First-principles data

Si: the Si(001) surface with 1 As, 2 B and 2 H added, structure ba2686 / PBEsol / energy from the start: -2.80 eV